amorphous InGaZnO4 (cooled at 270 K/ps), O atom (neighbours Ga at 1.86 Å (which has 4 O), In at 2.10 Å (5 O), In at 2.15 Å (5 O)), defect-free, quenched sample 1, 1 eV broadening, energy scale calibrated to ZnO's measured peak by r2SCAN with half a core hole (remark: not checked against measurements; a learned potential made the glass) -> O K-edge XANES peak height (absolute cross section, peak 1 of 2) 0.79 Mb, O K-edge absorption cross section at the 2nd of 2 peaks 1.23 Mb